* CH<sub>2</sub>OH* → CHOH* + H* on Al/Rh-terminated RhAl(110): harmonic transition-state theory on optB88-vdW//rev-vdW-DF2 (remark: the same calculation in rev-vdW-DF2 missed its lab check on barriers) log10(k<sub>1</sub>/s⁻¹), forward step, T = 200 °C 5.8, log10(k<sub>1</sub>/s⁻¹), forward step, T = 300 °C 7.0, log10(k<sub>1</sub>/s⁻¹), forward step, T = 400 °C 7.9, base-10 logarithm of the per-site reverse rate constant in s⁻¹ at 300 °C and unit coverages 7.7